- six-coordinate site of α-AlF3(01-12), reaction Al(acac)* + 2 F* → Al vacancy + AlF2(acac)(g) at a top Al atom (originally bonded to 6 F), 1.92 nm² cell: rev-vdW-DF2//r2SCAN+rVV10 (remark: not checked against measurements) desorption energy of the etch product 4.82 eV